{"compound": "PdCoFe2", "space_group": "#12", "method": "DFT-LDA", "density of states within about 0.4 eV of the Fermi level [states/eV per atom]": 1.155, "spin polarisation near the Fermi level [%]": -30.25, "largest spin moment on one atom [μB]": 2.586}
{"compound": "Zr4SiGe7", "space_group": "Cm", "method": "DFT (r2SCAN)", "density of states within about 0.4 eV of the Fermi level [states/eV per atom]": 0.293, "highest zone-centre vibration of the computed cell [cm⁻¹]": 281.2, "energy of mixing from ZrSi2 and ZrGe2 in the Cmcm structure [meV/atom]": 5.854}
{"compound": "Sn2Mn2SrBaSb2", "space_group": "#38", "method": "DFT (PBEsol)", "density of states within about 0.4 eV of the Fermi level [states/eV per atom]": 0.583, "spin polarisation near the Fermi level [%]": -15.79, "shear modulus (Hill average) [GPa]": 20.76, "Young's modulus (Hill average) [GPa]": 54.87, "highest zone-centre vibration of the computed cell [cm⁻¹]": 233.3, "largest spin moment on one atom [μB]": 2.968}
{"compound": "PtCrZr2", "space_group": "#65", "method": "DFT (r2SCAN)", "density of states within about 0.4 eV of the Fermi level [states/eV per atom]": 0.750, "spin polarisation near the Fermi level [%]": -39.45, "largest spin moment on one atom [μB]": 1.463}
{"compound": "IrSrGe3", "space_group": "#42", "method": "DFT (PBEsol)", "density of states within about 0.4 eV of the Fermi level [states/eV per atom]": 0.367, "highest zone-centre vibration of the computed cell [cm⁻¹]": 256.9}
{"compound": "Al8CuTi2", "space_group": "#123", "method": "SCAN", "density of states within about 0.4 eV of the Fermi level [states/eV per atom]": 0.471}
{"compound": "AlGaBSb3", "space_group": "#8", "method": "r2SCAN+SOC", "density of states within about 0.4 eV of the Fermi level [states/eV per atom]": 0.045}
{"compound": "AuSn2Sb", "space_group": "C2/m", "method": "DFT (r2SCAN)", "density of states within about 0.4 eV of the Fermi level [states/eV per atom]": 0.420}
{"compound": "Mo3TiS5Se3", "space_group": "#156", "method": "optPBE-vdW", "density of states within about 0.4 eV of the Fermi level [states/eV per atom]": 0.524}
{"compound": "Ga7NP3Sb3", "space_group": "#160", "method": "DFT (r2SCAN)", "density of states within about 0.4 eV of the Fermi level [states/eV per atom]": 0.105}
{"compound": "Bi5Y3O4", "space_group": "#5", "method": "HSEsol", "density of states within about 0.4 eV of the Fermi level [states/eV per atom]": 0.275}
{"compound": "GaNbTiHf", "space_group": "#35", "method": "rVV10", "density of states within about 0.4 eV of the Fermi level [states/eV per atom]": 1.060}